First-principles data

When an O atom (bonded to 2 In, 1 Ga and 1 Zn at 1.86 to 2.42 Å) in amorphous InGaZnO4 (cooled at 270 K/ps) (defect-free, quenched sample 7) is calculated with HSE06 on r2SCAN geometries (remark: such values missed their lab check; a learned potential made the glass), the NQCC C_Q for ¹⁷O is 3.67 MHz.